Simulation summary

## ZnO (zinc oxide), Na_Zn–Na_Zn pair, charge -1, spin 1/2, about Cs symmetry, nucleus: Zn with 4 O at 1.94 to 1.98 Å, 1.98 Å from the atom with the most spin, mean of 2 alike
HSE06 results
remark: the isotropic part lacks core polarization
isotropic part of the zinc-67 hyperfine coupling: -17.0 MHz
axial component (A∥ − A_iso)/2 of the ⁶⁷Zn hyperfine tensor: -1.78 MHz

## InGaZnO4 (IGZO) (P2/m, no. 10), Li_Zn–Zn_Ga pair, Ga and Zn ordered in rows, charge +1, spin 3/2, about C1 symmetry, nucleus: Zn with 4 O at 1.94 to 1.98 Å, 6.26 Å from the atom with the most spin
DD-PBE0 on HSE06 geometries results
remark: the isotropic part lacks core polarization
isotropic part of the zinc-67 hyperfine coupling: -8.66 MHz
axial component (A∥ − A_iso)/2 of the ⁶⁷Zn hyperfine tensor: 1.04 MHz